First-principles data

A Zn atom (bonded to 4 O and 1 H; to 5 O without the defect; 1.92 Å from the defect) at interstitial H (charge -1; as H on metal; nearest metals Zn at 1.6 Å, Zn at 1.9 Å, In at 2.7 Å, Zn at 2.9 Å and Zn at 2.9 Å) in amorphous In-Zn oxide (In:Zn = 1:3) was studied in HSE06 on r2SCAN geometries (remark: such values missed their lab check; a learned potential made the glass; usually not the lowest form at this charge; includes a lasting rearrangement of the glass), where its quadrupole coupling C_Q of ⁶⁷Zn equals 17.9 MHz.